First-principles data

With PBEsol+U, we obtain for AgCdAlTe3 (Cm) an electron effective mass of 0.08 m_e.
With TASK, we obtain for CaHe2HfF6 (Fm-3m) (remark: doubtful) an electron effective mass of 3.02 m_e.
Calculations on AuRhO2 (R-3m) with DFT-r2SCAN yield an electron effective mass of 0.54 m_e.
With DFT-PBEsol, we obtain for AlGa3Se4Te2 (Cm) an electron effective mass of 0.14 m_e.
With DFT-r2SCAN, we obtain for Sr4BiTe2Br (I4/mmm) (remark: doubtful) an electron effective mass of 0.37 m_e.
Calculations on IrSiS (P21/c) with DFT-PBEsol yield an electron effective mass of 0.55 m_e.
With DFT-HSE06, we obtain for MgCu2GeSe3Te (Cm) an electron effective mass of 0.14 m_e.
With DFT-r2SCAN, we obtain for Sn3PbS3Se (Cm) (remark: doubtful: the gap is so narrow that the bands may be inverted) an electron effective mass of 0.24 m_e.